Computed values

crystal	system	method	remark	infrared intensity (per cell, field normal to the surface) [km/mol]
α-cristobalite SiO2(101) slab bearing 4.9 single silanols (≡Si-OH) per square nanometer of surface	band of the C-C stretch of CH3 bonded to C (mixed with the rock of CH3 bonded to C; 2 modes per cell) at the reacting site after the step O-H* + Mo(NtBu)2(NMe2)2 → O-Mo(NtBu)2(NMe2)* + HNMe2, slab model with a cell area of 1.6 nm²	rev-vdW-DF2	not checked against measurements; the product may have lower forms	0.7
fully passivated Si(100)-2×1 with one OH on each dimer atom along one side of the row and one H on each along the other	band of the rock of CH2 bonded to C and N (mixed with the rock of CH3 bonded to C; the lower in wavenumber of 2 such; 3 modes per cell) at the reacting site after the step O-H* + Hf(NEtMe)4 → O-Hf(NEtMe)3* + HNEtMe, slab model with a cell area of 1.2 nm²	rev-vdW-DF2	not checked against measurements; the product may have lower forms	2.9